Computed values

r²SCAN with a full core hole run on amorphous In-Ga-Zn-O (In:Ga:Zn = 3:2:1), O atom (neighbours Ga at 1.83 Å (which has 4 O), Zn at 2.06 Å (4 O), In at 2.14 Å (5 O), Zn at 2.16 Å (5 O); 2.58 Å from the defect) at an O vacancy (charge +2; the missing O was bonded to 2 In and 1 Ga; nearest metals In at 2.2 Å, Ga at 2.3 Å, In at 2.6 Å, In at 3.0 Å and Ga at 3.4 Å), smeared by 1 eV, energy axis anchored to the peak position measured for ZnO (remark: such values missed their lab check; a learned potential made the glass) finished: onset of the O K-edge absorption (where the cross-section reaches 0.25 Mb) = 532.00 eV, centroid of the O K-edge absorption (over 528 to 548 eV) = 538.49 eV, peak energy of the O K-edge absorption (the only peak) = 537.2 eV
LAK with a full core hole on r²SCAN geometries run on amorphous In-Ga-Zn-O (In:Ga:Zn = 1:2:1), O atom (neighbours Ga at 1.83 Å (which has 4 O), Ga at 1.95 Å (6 O), Zn at 1.98 Å (5 O)), pristine structure from quench run 8, 1 eV line broadening, absolute energy scale set by the measured peak of ZnO (remark: such values missed their lab check; a learned potential made the glass) finished: onset of the O K-edge absorption (where the cross-section reaches 0.25 Mb) = 531.57 eV, centroid of the O K-edge absorption (over 528 to 548 eV) = 538.90 eV, peak energy of the O K-edge absorption (1st of 3 peaks) = 535.0 eV, peak energy of the O K-edge absorption (2nd of 3 peaks) = 539.5 eV, peak energy of the O K-edge absorption (3rd of 3 peaks) = 547.3 eV
LAK with a full core hole on r²SCAN geometries run on a-InZnO (In:Zn = 1:5), O atom (neighbours Zn at 1.97 Å (which has 4 O), Zn at 1.98 Å (5 O), Zn at 2.07 Å (4 O), In at 2.16 Å (5 O); 2.86 Å from the defect) at an O vacancy (charge +2; the missing O was bonded to 2 In and 2 Zn; nearest metals In at 1.8 Å, Zn at 2.2 Å, Zn at 2.5 Å, In at 2.9 Å and Zn at 3.2 Å), smeared by 1 eV, energy axis anchored to the peak position measured for ZnO (remark: such values missed their lab check; a learned potential made the glass) finished: onset of the O K-edge absorption (where the cross-section reaches 0.25 Mb) = 530.14 eV, centroid of the O K-edge absorption (over 528 to 548 eV) = 538.67 eV, peak energy of the O K-edge absorption (1st of 5 peaks) = 530.3 eV, peak energy of the O K-edge absorption (2nd of 5 peaks) = 535.0 eV, peak energy of the O K-edge absorption (3rd of 5 peaks) = 538.3 eV, peak energy of the O K-edge absorption (4th of 5 peaks) = 542.4 eV
r²SCAN with a full core hole run on amorphous In-Ga-Zn-O (In:Ga:Zn = 2:3:1), O atom (neighbours Ga at 1.89 Å (which has 4 O), Ga at 1.97 Å (4 O), In at 2.20 Å (5 O); 1.97 Å from the defect) at an O vacancy (charge +2; the missing O was bonded to 1 In and 2 Ga; nearest metals Ga at 2.0 Å, In at 2.0 Å, Ga at 3.0 Å, Ga at 3.1 Å and Ga at 3.5 Å), smeared by 1 eV, energy axis anchored to the peak position measured for ZnO (remark: such values missed their lab check; a learned potential made the glass) finished: onset of the O K-edge absorption (where the cross-section reaches 0.25 Mb) = 531.88 eV, centroid of the O K-edge absorption (over 528 to 548 eV) = 538.47 eV, peak energy of the O K-edge absorption (1st of 4 peaks) = 533.1 eV, peak energy of the O K-edge absorption (2nd of 4 peaks) = 536.9 eV, peak energy of the O K-edge absorption (3rd of 4 peaks) = 539.9 eV, peak energy of the O K-edge absorption (4th of 4 peaks) = 543.7 eV
LAK with a full core hole on r²SCAN geometries run on a-InZnO (In:Zn = 5:1), mean spectrum of 8 random O atoms, pristine structure from quench run 3, 1 eV line broadening, absolute energy scale set by the measured peak of ZnO (remark: such values missed their lab check; a learned potential made the glass) finished: onset of the O K-edge absorption (where the cross-section reaches 0.25 Mb) = 531.36 eV, centroid of the O K-edge absorption (over 528 to 548 eV) = 538.19 eV, peak energy of the O K-edge absorption (1st of 2 peaks) = 533.4 eV, peak energy of the O K-edge absorption (2nd of 2 peaks) = 537.7 eV
r²SCAN with a full core hole run on amorphous In-Ga-Zn-O (In:Ga:Zn = 3:1:1), mean spectrum of 64 random O atoms, pristine, broadened by 1 eV, energies aligned to the experimental peak of ZnO (remark: such values missed their lab check; a learned potential made the glass) finished: onset of the O K-edge absorption (where the cross-section reaches 0.25 Mb) = 531.73 eV, centroid of the O K-edge absorption (over 528 to 548 eV) = 538.40 eV, peak energy of the O K-edge absorption (1st of 2 peaks) = 533.9 eV, peak energy of the O K-edge absorption (2nd of 2 peaks) = 537.8 eV
r²SCAN with a full core hole run on amorphous In-Ga oxide (In:Ga = 2:1), O atom (neighbours Ga at 1.87 Å (which has 4 O), Ga at 1.95 Å (4 O), Ga at 1.97 Å (5 O), In at 2.44 Å (6 O)), defect-free, quenched sample 7, 1 eV broadening, energy scale calibrated to ZnO's measured peak (remark: such values missed their lab check; a learned potential made the glass) finished: onset of the O K-edge absorption (where the cross-section reaches 0.25 Mb) = 532.92 eV, centroid of the O K-edge absorption (over 528 to 548 eV) = 538.75 eV, peak energy of the O K-edge absorption (1st of 2 peaks) = 535.3 eV, peak energy of the O K-edge absorption (2nd of 2 peaks) = 538.8 eV
LAK with a full core hole on r²SCAN geometries run on a-GaZnO (Ga:Zn = 1:1), O atom (neighbours Ga at 1.87 Å (which has 4 O), Ga at 1.88 Å (4 O), Ga at 2.07 Å (5 O)), pristine structure from quench run 4, 1 eV line broadening, absolute energy scale set by the measured peak of ZnO (remark: such values missed their lab check; a learned potential made the glass) finished: onset of the O K-edge absorption (where the cross-section reaches 0.25 Mb) = 532.83 eV, centroid of the O K-edge absorption (over 528 to 548 eV) = 538.44 eV, peak energy of the O K-edge absorption (the only peak) = 534.9 eV
r²SCAN with half a core hole run on a-InGaZnO4 (cooling rate 270 K/ps), O atom (neighbours Zn at 1.96 Å (which has 4 O), In at 2.10 Å (6 O), Zn at 2.14 Å (4 O), In at 2.20 Å (6 O)), pristine structure from quench run 6, 1 eV line broadening, absolute energy scale set by the measured peak of ZnO (remark: such values missed their lab check; a learned potential made the glass) finished: onset of the O K-edge absorption (where the cross-section reaches 0.25 Mb) = 531.83 eV, centroid of the O K-edge absorption (over 528 to 548 eV) = 538.52 eV, peak energy of the O K-edge absorption (1st of 2 peaks) = 534.1 eV, peak energy of the O K-edge absorption (2nd of 2 peaks) = 538.1 eV
LAK with a full core hole on r²SCAN geometries run on amorphous In-Ga-Zn oxide (In:Ga:Zn = 1:4:1), O atom (neighbours Ga at 1.81 Å (which has 4 O), Ga at 1.82 Å (4 O), Zn at 2.03 Å (5 O)), defect-free, quenched sample 3, 1 eV broadening, energy scale calibrated to ZnO's measured peak (remark: such values missed their lab check; a learned potential made the glass) finished: onset of the O K-edge absorption (where the cross-section reaches 0.25 Mb) = 532.42 eV, centroid of the O K-edge absorption (over 528 to 548 eV) = 538.86 eV, peak energy of the O K-edge absorption (1st of 3 peaks) = 535.6 eV, peak energy of the O K-edge absorption (2nd of 3 peaks) = 539.4 eV, peak energy of the O K-edge absorption (3rd of 3 peaks) = 545.1 eV
LAK with a full core hole on r²SCAN geometries run on amorphous In-Ga-Zn-O (In:Ga:Zn = 3:1:2), O atom (of a hydroxyl; neighbours Zn at 2.01 Å (which has 4 O), Ga at 2.04 Å (5 O), Zn at 2.23 Å (5 O); H at 0.987 Å; 0.99 Å from the defect) at interstitial H (charge +1; as a hydroxyl; nearest metals In at 2.5 Å, Zn at 2.5 Å, Zn at 2.5 Å, Ga at 2.7 Å and Ga at 3.0 Å), smeared by 1 eV, energy axis anchored to the peak position measured for ZnO (remark: such values missed their lab check; a learned potential made the glass) finished: onset of the O K-edge absorption (where the cross-section reaches 0.25 Mb) = 533.87 eV, centroid of the O K-edge absorption (over 528 to 548 eV) = 539.47 eV, peak energy of the O K-edge absorption (1st of 3 peaks) = 536.2 eV, peak energy of the O K-edge absorption (2nd of 3 peaks) = 538.0 eV, peak energy of the O K-edge absorption (3rd of 3 peaks) = 540.7 eV
LAK with a full core hole on r²SCAN geometries run on amorphous In-Ga-Zn-O (In:Ga:Zn = 2:1:3), O atom (neighbours Zn at 2.00 Å (which has 4 O), In at 2.12 Å (5 O), In at 2.20 Å (4 O), Zn at 2.27 Å (5 O); 2.88 Å from the defect) at an O vacancy (charge 0; the missing O was bonded to 3 In and 1 Zn; nearest metals Zn at 1.9 Å, In at 1.9 Å, In at 2.1 Å, In at 2.3 Å and Ga at 3.3 Å), smeared by 1 eV, energy axis anchored to the peak position measured for ZnO (remark: such values missed their lab check; a learned potential made the glass) finished: onset of the O K-edge absorption (where the cross-section reaches 0.25 Mb) = 530.65 eV, centroid of the O K-edge absorption (over 528 to 548 eV) = 538.13 eV, peak energy of the O K-edge absorption (1st of 5 peaks) = 531.6 eV, peak energy of the O K-edge absorption (2nd of 5 peaks) = 533.7 eV, peak energy of the O K-edge absorption (3rd of 5 peaks) = 537.2 eV, peak energy of the O K-edge absorption (4th of 5 peaks) = 539.2 eV